DFT results

Q: What does r²SCAN + SOC give for p-type carriers in Mg5O6Zn (C2/m, monoclinic)?
A: The S (300 K, doping 1e+18 cm⁻³) is 585 μV K⁻¹, the S (300 K, doping 1e+19 cm⁻³) is 388 μV K⁻¹, the S (300 K, doping 1e+20 cm⁻³) is 200 μV K⁻¹ and the S (300 K, doping 1e+21 cm⁻³) is 76 μV K⁻¹.

Q: What does HSE06 + SOC give for electron transport in La2MgO6Pt (P2_1/c, monoclinic)?
A: The S (300 K, doping 1e+18 cm⁻³) is -649 μV K⁻¹, the S (300 K, doping 1e+19 cm⁻³) is -451 μV K⁻¹, the S (300 K, doping 1e+20 cm⁻³) is -258 μV K⁻¹ and the S (300 K, doping 1e+21 cm⁻³) is -97 μV K⁻¹.

Q: What does r²SCAN + SOC give for p-type carriers in Ag3Hg2In3Te8 (P-4, tetragonal) (remark: The undoped crystal's own electrons and holes change the coefficient by 10 μV/K or more up to 10¹⁸ per cm³ at 300 K, up to 10¹⁹ at 600 K and up to 10¹⁹ at 900 K, and the second set's often at heavier doping and lower temperature too. Those values, of which some even have their sign reversed, hang on the gap, and on giving electrons and holes the same relaxation time. r2SCAN usually makes a gap too narrow. HSE06 gives these bands a gap of 0.48 eV)?
A: The S (300 K, doping 1e+18 cm⁻³) is 272 μV K⁻¹, the S (300 K, doping 1e+19 cm⁻³) is 243 μV K⁻¹, the S (300 K, doping 1e+20 cm⁻³) is 97 μV K⁻¹ and the S (300 K, doping 1e+21 cm⁻³) is 31 μV K⁻¹.

Task: estimate the r²SCAN + SOC result for p-type carriers in double perovskite Ba2MgMoO6.
Answer: S (300 K, doping 1e+18 cm⁻³) 755 μV K⁻¹, S (300 K, doping 1e+19 cm⁻³) 557 μV K⁻¹, S (300 K, doping 1e+20 cm⁻³) 360 μV K⁻¹ and S (300 K, doping 1e+21 cm⁻³) 173 μV K⁻¹

Q: What does HSE06 + SOC give for electron transport in Ba3Ga2O6 (I4/mmm, tetragonal)?
A: The S (300 K, doping 1e+18 cm⁻³) is -399 μV K⁻¹, the S (300 K, doping 1e+19 cm⁻³) is -210 μV K⁻¹ and the S (300 K, doping 1e+20 cm⁻³) is -74 μV K⁻¹.

Q: What does HSE06 + SOC give for electron transport in Li2O2 (Immm, orthorhombic)?
A: The S (300 K, doping 1e+18 cm⁻³) is -583 μV K⁻¹, the S (300 K, doping 1e+19 cm⁻³) is -386 μV K⁻¹, the S (300 K, doping 1e+20 cm⁻³) is -200 μV K⁻¹ and the S (300 K, doping 1e+21 cm⁻³) is -72 μV K⁻¹.

Task: estimate the HSE06 + SOC result for electron transport in O4PbSr2 (Pbam, orthorhombic).
Answer: S (300 K, doping 1e+18 cm⁻³) -376 μV K⁻¹, S (300 K, doping 1e+19 cm⁻³) -189 μV K⁻¹ and S (300 K, doping 1e+20 cm⁻³) -57 μV K⁻¹

Task: estimate the HSE06 + SOC result for electron transport in S4SbTl3 (P-1, triclinic).
Answer: S (300 K, doping 1e+18 cm⁻³) -421 μV K⁻¹, S (300 K, doping 1e+19 cm⁻³) -230 μV K⁻¹, S (300 K, doping 1e+20 cm⁻³) -84 μV K⁻¹ and S (300 K, doping 1e+21 cm⁻³) -36 μV K⁻¹

Task: estimate the r²SCAN + SOC result for electron transport in O4SnTi (I-4m2, tetragonal).
Answer: S (300 K, doping 1e+18 cm⁻³) -605 μV K⁻¹, S (300 K, doping 1e+19 cm⁻³) -407 μV K⁻¹, S (300 K, doping 1e+20 cm⁻³) -209 μV K⁻¹ and S (300 K, doping 1e+21 cm⁻³) -43 μV K⁻¹

Task: estimate the HSE06 + SOC result for electron transport in F2Zn (Pbcn, orthorhombic).
Answer: S (300 K, doping 1e+18 cm⁻³) -390 μV K⁻¹, S (300 K, doping 1e+19 cm⁻³) -201 μV K⁻¹ and S (300 K, doping 1e+20 cm⁻³) -62 μV K⁻¹

Q: What does HSE06 + SOC give for p-type carriers in F6Li2Sn (P4_2/mnm, tetragonal)?
A: The S (300 K, doping 1e+18 cm⁻³) is 645 μV K⁻¹, the S (300 K, doping 1e+19 cm⁻³) is 447 μV K⁻¹, the S (300 K, doping 1e+20 cm⁻³) is 254 μV K⁻¹ and the S (300 K, doping 1e+21 cm⁻³) is 90 μV K⁻¹.

Q: What does HSE06 + SOC give for p-type carriers in double perovskite Ba2NbO6Sc?
A: The S (300 K, doping 1e+18 cm⁻³) is 739 μV K⁻¹, the S (300 K, doping 1e+19 cm⁻³) is 541 μV K⁻¹, the S (300 K, doping 1e+20 cm⁻³) is 344 μV K⁻¹ and the S (300 K, doping 1e+21 cm⁻³) is 160 μV K⁻¹.